{"formula": "Y6I5Cl", "case": "2D sheet", "xc": "r2SCAN", "work function Φ [eV]": 4.38}
{"formula": "Ta2WMo3", "sg": "Amm2", "case": "(010) surface, 4.6 Å film", "xc": "r2SCAN", "work function Φ [eV]": 4.61}